Compound & Symmetry & Case & Theory & Remark & Surface energy per unit area [J/m2] \\
\hline
CsCuBr$_3$ (cesium copper tribromide) & I4/mmm & (100) surface plane, 3.7-Å-thick slab & r2SCAN+SOC & doubtful: it includes the strain energy of another functional's geometry & 0.19 \\